Computed values

At the DFT (r2SCAN) level, Zr4CuZn in P4/mcc shows a plasma energy of 2.62 eV, a root-mean-square Fermi velocity of 2.15 ×10⁵ m/s, a ρ_0λ product of 17.0 ×10⁻¹⁶ Ω m², a lowest free-carrier plasma energy of 2.41 eV, an ω_p,max of 2.72 eV and a resistivity × MFP along the best axis of 15.9 ×10⁻¹⁶ Ω m².